Computed values

Pb2SSe (space group R-3m), +0.75% biaxial strain in the (0001) plane by DFT-PBE (remark: without LO-TO splitting) → maximum zone-center phonon frequency (no LO-TO splitting) 180 cm^-1
Cu2CdSnO4 (space group P-3m1), +1.2% biaxial strain in the (0001) plane by DFT-PBEsol → average volume per atom 15 Å3/atom
ordered Hf$_{0.375}$Zr$_{0.625}$Si (space group Pm) by PET-MAD-S 1.6 (machine-learned potential) (remark: without LO-TO splitting) → maximum zone-center phonon frequency (no LO-TO splitting) 405 cm^-1
GeZrO$_4$ (space group R$\bar{3}$m) by DFT-r2SCAN → direction-averaged hole mass m$_h$ (harmonic mean) 1.503 m₀